First-principles data

ωB97M-V/SMD//B3LYP-D4 gives the second transition state in the aqueous oxidation of the Ge-Ge bond of GeH2(OH)-GeH3 (a cluster model of germanium) by H2SO5 (3 further explicit waters, etchant at 1 mol/L, its parts already together, multistep oxidation; at this point: H transfer) a Wiberg bond order between the central Ge and the leaving Ge of 0.97, an IAO partial charge of the central Ge of 0.65 e and an intrinsic atomic orbital (IAO) charge of the departing germanium of 0.29 e.
ωB97M-V/SMD//B3LYP-D4 gives the second transition state in the aqueous cleavage of the Ge-Ge bond of Ge(OH)2F-GeH3 (a cluster model of germanium) by HF (3 further explicit waters, etchant at 1 mol/L, associative path; at this point: Ge-Ge breaks and H transfer) a Wiberg bond order between the central Ge and the leaving Ge of 0.09, an IAO partial charge of the central Ge of 1.89 e and an intrinsic atomic orbital (IAO) charge of the departing germanium of -0.34 e.